According to HISS, an O vacancy near the interface of SiO2 on the polar faces of 4H-SiC (1.7 Å into the amorphous SiO2 from interface 2, the C face, (000-1), of 4H-SiC against SiO2, at a site bonded to 2 Si) (remark: one site in one model; involves a charge that breaks a bond of the interface's own; the same calculation in HSE06 missed its lab check) has an effective U for charge state 0 of 1.49 eV and an effective U for charge state -1 of 1.21 eV. According to TASK, vacant Ga site near the interface of pseudomorphic Al0.5Ga0.5N on GaN(0001) (1.6 Å into the GaN from interface 2, the N face, (000-1), of GaN against Al0.5Ga0.5N, at a site bonded to 4 N) (remark: one site in one model; the defect moves or rebonds away from this site; not converged with the cell's size; the same calculation in HSE06 missed its lab check) has an effective U for charge state +3 of 1.01 eV. At the TASK level, interstitial O near the interface of ZrO2/SiO2 on Si(001) (2.4 Å into the amorphous SiO2 from interface 3, the second interface of SiO2 with ZrO2, bonded to 2 Si at charge 0, bonded to 2 Si at charge -2) (remark: one site in one model; the defect moves or rebonds away from this site; not converged with the cell's size; the same calculation in HSE06 missed its lab check) shows an effective U for charge state -1 of -0.22 eV. At the r2SCAN level, a silicon vacancy near the interface between SiO2 and Si0.75Ge0.25(110) strained to the Si lattice (6.5 Å into the Si0.75Ge0.25 from interface 2, at a site bonded to 2 Ge + 2 Si) (remark: one site in one model; a nearby site is lower; a lower state of another sort isn't counted; the defect moves or rebonds away from this site; the same calculation in HSE06 missed its lab check) shows an effective U for charge state -2 of 0.18 eV and an effective U for charge state -3 of 0.27 eV. According to r2SCAN, vacant Ga site near the interface of pseudomorphic Al0.25Ga0.75N on GaN(0001) (1.6 Å into the Al0.25Ga0.75N from interface 1, the Ga face, (0001), of GaN against Al0.25Ga0.75N, at a site bonded to 4 N) (remark: one site in one model; the defect moves or rebonds away from this site; a broken-symmetry spin state; the same calculation in HSE06 missed its lab check) has an effective U for charge state +2 of -0.49 eV and an effective U for charge state +1 of 0.11 eV. At the r2SCAN level, a Si vacancy near the interface of Al2O3 on Si(001) (1.8 Å into the Si from interface 2, the lower (001) face of Si against Al2O3, at a site bonded to 4 Si) (remark: one site in one model; a nearby site is lower; a lower state of another sort isn't counted; the defect moves or rebonds away from this site; includes a wider rearrangement of the stack; the carrier is trapped on other atoms nearby; the same calculation in HSE06 missed its lab check) shows an effective U for charge state 0 of 1.91 eV and an effective U for charge state -1 of 0.06 eV. According to r2SCAN, a Ge vacancy near the interface between SiO2 and relaxed Si0.25Ge0.75(001) (3.3 Å into the Si0.25Ge0.75 from interface 2, at a site bonded to 3 Ge + 1 Si) (remark: one site in one model; a nearby site is lower; a lower state of another sort isn't counted; the same calculation in HSE06 missed its lab check) has an effective U for charge state 0 of 0.35 eV, an effective U for charge state -1 of 0.46 eV and an effective U for charge state -2 of 0.40 eV. At the TASK level, near-interfacial O_i defect in an a-ZrO2/a-Al2O3 stack (2.7 Å into the amorphous Al2O3 from interface 1, bonded to 1 Al + 1 O at charge +2, bonded to 2 Al + 1 Zr at charge -2) (remark: one site in one model; the same calculation in HSE06 missed its lab check) shows an effective U for charge state +1 of -0.18 eV. At the HSE06 level, N at the O site near the Al0.25Ga0.75N(0001) interface with Al2O3 on top (1.1 Å into the amorphous Al2O3 from interface 2, the N face, (000-1), of Al0.25Ga0.75N against Al2O3, at a site bonded to 3 Al) (remark: one site in one model; this method missed its lab check) shows an effective U for charge state 0 of 1.21 eV. According to TASK, a Si vacancy near the interface of pseudomorphic Si0.5Ge0.5 on Si(001) (2.0 Å into the Si from interface 1, at a site bonded to 4 Si) (remark: one site in one model; a nearby site is lower; a lower state of another sort isn't counted; the same calculation in HSE06 missed its lab check) has an effective U for charge state +1 of -0.01 eV, an effective U for charge state 0 of 0.67 eV and an effective U for charge state -1 of -0.03 eV. At the TASK level, an As vacancy near the interface of pseudomorphic Al0.25Ga0.75As on GaAs(001) (5.0 Å into the Al0.25Ga0.75As from interface 1, at a site bonded to 1 Al + 3 Ga) (remark: one site in one model; includes a wider rearrangement of the stack; the same calculation in HSE06 missed its lab check) shows an effective U for charge state +1 of 1.15 eV and an effective U for charge state 0 of -0.02 eV. According to r2SCAN, O_i defect in amorphous In-Ga-Zn oxide, cation ratio In:Ga:Zn = 3:1:1 (at a site where it rests at charge 0 as a peroxide ion, with O bonded to In at 2.26 Å, In at 2.29 Å, In at 2.31 Å, and O bonded to In at 2.27 Å, In at 2.28 Å) (remark: a learned potential made the glass; not checked against measurements, and a related check on crystals missed; a single hole may be bound too weakly; one site in one model; includes a lasting rearrangement of the glass) has an effective electron–electron correlation energy U of -0.23 eV. According to r2SCAN, O-vacancy defect near the interface between Si2N2O and Si(001) (1.8 Å into the amorphous Si2N2O from interface 2, at a site bonded to 2 Si) (remark: one site in one model; the defect moves or rebonds away from this site; its rebonding leaves an atom further out short of a bond; the same calculation in HSE06 missed its lab check) has an effective U for charge state +1 of 1.57 eV. At the TASK level, a near-interface Ga vacancy, HfO2 on (0001) GaN (6.1 Å into the GaN from interface 1, the Ga face, (0001), of GaN against HfO2, at a site bonded to 4 N) (remark: one site in one model; not converged with the cell's size; the same calculation in HSE06 missed its lab check) shows an effective U for charge state -2 of 0.06 eV. At the TASK level, B on Si's site near the interface of SiO2 on Si3N4 (0.8 Å into the amorphous SiO2 from interface 2, at a site bonded to 1 N + 3 O) (remark: one site in one model; the same calculation in HSE06 missed its lab check) shows an effective U for charge state 0 of 1.22 eV. At the HSE06 level, interstitial H in the GeO2/Ge(111) interface region (6.2 Å into the Ge from interface 1, bonded to 2 Ge at charge +1, bonded to 1 Ge at charge -1) (remark: one site in one model; this method missed its lab check) shows an effective U for charge state 0 of -0.38 eV. According to HSE06, an O vacancy near the interface of amorphous Al2O3 on ZnO(11-20) (0.8 Å into the amorphous Al2O3 from interface 2, at a site bonded to 2 Al + 1 Zn) (remark: one site in one model; includes a wider rearrangement of the stack; not converged with the cell's size; a lower structure may be missing; this method missed its lab check) has an effective U for charge state +1 of -1.42 eV. At the HISS level, indium substituting for hafnium near the interface of amorphous HfO2 on amorphous In2O3 (1.3 Å into the amorphous HfO2 from interface 1, at a site bonded to 6 O) (remark: one site in one model; involves a charge at which the stack's own anions bond to each other; not converged with the cell's size; the same calculation in HSE06 missed its lab check) shows an effective U for charge state 0 of -1.10 eV. According to r2SCAN, nitrogen substituting for oxygen near the interface of amorphous SiO2 on amorphous InGaZnO4 (2.5 Å into the amorphous InGaZnO4 from interface 1, at a site bonded to 1 Ga + 1 In + 1 Zn) (remark: one site in one model; includes a wider rearrangement of the stack; not converged with the cell's size; the same calculation in HSE06 missed its lab check) has an effective U for charge state +1 of -1.02 eV and an effective U for charge state 0 of 0.44 eV. According to r2SCAN, V_In near the HfO2/In-terminated InAs(001) interface (1.0 Å into the InAs from interface 2, the lower cation-terminated (001) face of InAs against HfO2, at a site bonded to 2 As + 2 O) (remark: one site in one model; the defect moves or rebonds away from this site; the same calculation in HSE06 missed its lab check) has an effective U for charge state +2 of -0.48 eV, an effective U for charge state +1 of 0.91 eV and an effective U for charge state 0 of -0.30 eV. At the HSE06 (relaxed in HSE06) level, O_i defect in amorphous In-Ga-Zn oxide, cation ratio In:Ga:Zn = 1:1:2 (at a site where it rests at charge 0 as a peroxide ion, with O bonded to Zn at 1.97 Å, In at 2.17 Å, and O bonded to Zn at 2.06 Å, Zn at 2.06 Å, Zn at 2.41 Å) (remark: a learned potential made the glass; not checked against measurements, and a related check on crystals missed; one site in one model) shows an effective electron–electron correlation energy U of -0.98 eV. At the HSE06 level, tin substituting for zinc near the interface of amorphous Al2O3 on amorphous InGaZn4O7 (2.7 Å into the amorphous InGaZn4O7 from interface 2, at a site bonded to 4 O) (remark: one site in one model; not converged with the cell's size; this method missed its lab check) shows an effective U for charge state +1 of -1.61 eV. According to HSE06+D3(BJ), near-interface V_O, amorphous HfO2 on 1L MoS2 (3.0 Å into the amorphous HfO2 from interface 2, at a site bonded to 4 Hf) (remark: one site in one model; a nearby site is lower; a lower state of another sort isn't counted; a lower structure may be missing; this method missed its lab check) has an effective U for charge state +1 of 0.12 eV. At the HISS level, a near-interface Ga vacancy, HfO2 on (110) GaAs (3.3 Å into the GaAs from interface 2, the lower (110) face of GaAs against HfO2, at a site bonded to 4 As) (remark: one site in one model; the defect moves or rebonds away from this site; includes a wider rearrangement of the stack; not converged with the cell's size; the same calculation in HSE06 missed its lab check) shows an effective U for charge state +2 of -0.68 eV and an effective U for charge state +1 of 1.04 eV.